According to DFT-HSE06, the strontium zirconium titanium nitride Sr2ZrTiN4 in P4mm, tetragonal (remark: doubtful) has a m_e* of 0.35 m_e.

According to DFT-PBEsol, BaCdTiSe4 in P21/m has a formation energy of -1.12 eV atom⁻¹.